Computed values

HSE06 run on Na2ZnCuF6 (Amm2) finished: largest spin moment on one atom = 0.863 μB
r2SCAN+D3(BJ) run on Bi2S2Te (R3m), sheet, 1 ML finished: calculated smallest direct gap = 1.514 eV
PET-OMAD-S+D3(BJ) (machine-learned potential) run on Cs4Sn2Br3ClI4 (C2/m) finished: formation energy = -1.56 eV/atom
r²SCAN run on AgNi2GaF8 (Cmmm), neutral F vacancy (4-fold site), 24-atom cell finished: mean outward shift of the defect site's first shell of neighbours = -0.423 Å, largest shift of a host atom = 1.226 Å